Relaxed structures from a DFT study of Nb on Ga's site in GaAl7N8 (Cm)

They can include metastable forms and reference structures, such as a clean host or a free molecule. Learned potentials proposed many of the starting structures, and made any amorphous part.

A periodic cell (Al28Ga3N32Nb, charge -2, net moment 4 μB), relaxed in HSE06:
64
Lattice="-5.0094 -6.2314 -5.3961 5.0094 -6.2314 5.3961 -5.0098 -6.2314 5.3975" pbc="T T T"
Al -4.993 -7.811 -2.669
Al -7.512 -9.36 -1.814
N -4.383 -9.371 -1.803
Al -2.496 -9.362 -1.797
N -4.422 -6.242 -1.763
Al -2.523 -6.241 -1.785
Al -2.498 -3.119 -1.796
N -2.228 -12.474 0.034
N -6.965 -9.361 -0.017
Ga -5.028 -9.356 0.007
N -1.937 -9.346 0.011
Al -5.014 -6.24 0.039
N -1.975 -6.241 0.014
Ga -0.02 -6.24 -0.007
N -1.936 -3.136 0.009
Al -7.497 -10.909 0.929
N -4.44 -10.925 0.941
Al -2.537 -10.903 0.908
N -4.424 -7.791 0.919
Al -2.529 -7.803 0.917
N 0.589 -7.836 0.871
Al -2.527 -4.678 0.918
N 0.591 -4.645 0.871
N 0.693 -10.785 1.048
N 0.693 -1.695 1.046
N -6.893 -14.019 2.735
Al -5.005 -14.027 2.715
N -1.891 -14.033 2.703
N -6.894 -10.925 2.736
Al -5.006 -10.92 2.716
N -1.893 -10.912 2.702
Al 0.015 -10.904 2.728
N -1.85 -7.832 2.68
Al 0.032 -7.82 2.664
N -1.849 -4.652 2.681
Al 0.033 -4.662 2.664
Al -5.028 -7.793 2.752
N -4.197 -6.242 3.276
Al -2.395 -6.242 3.544
N -4.39 -15.56 3.578
N -4.38 -12.473 3.559
Al -2.483 -12.473 3.586
N -4.39 -9.387 3.577
Al -2.505 -9.354 3.582
N 0.623 -9.343 3.593
N 0.569 -6.241 3.55
Al 2.512 -6.24 3.597
Al -5.023 -15.679 5.378
N -1.916 -12.472 5.39
N -1.954 -9.352 5.378
Ga -0.017 -9.358 5.404
Al -5.022 -9.266 5.378
N -1.898 -6.241 5.392
Al 0.06 -6.241 5.389
Al -2.536 -14.04 6.271
Al -2.534 -10.904 6.27
N 0.587 -10.923 6.316
Al -2.486 -7.805 6.325
N 0.569 -7.787 6.337
Al 2.473 -7.814 6.305
N -1.948 -14.046 8.051
N -1.947 -10.899 8.051
Al -0.018 -10.922 8.148
Nb -0.064 -12.47 10.587
